Task: estimate the r2SCAN+rVV10 result for a gain peak (mostly the antisymmetric C-H stretch of CH3 bonded to N) in the infrared difference spectrum (after less before, reacting groups only, field normal to the surface, 20 cm-1 line width) of the step SiMe3(NMe2) → SiMe3* + NMe2* on bare β-Ga2O3(010) (1.4 nm² cell) (remark: not checked against measurements; the product may have lower forms).
Answer: infrared intensity gained (per cell, as that of one line of the same height) 4.1 km/mol

Task: estimate the r2SCAN+rVV10 result for a gain peak (mostly the antisymmetric C-H stretch of CH3 bonded to N; the higher in wavenumber of 2 such) in the infrared difference spectrum (after less before, reacting groups only, field normal to the surface, 20 cm-1 line width) of the step SiMe3(NMe2) → SiMe3* + NMe2* on bare InP(110) surface (1.5 nm² cell) (remark: not checked against measurements; the product may have lower forms).
Answer: infrared intensity gained (per cell, as that of one line of the same height) 7.0 km/mol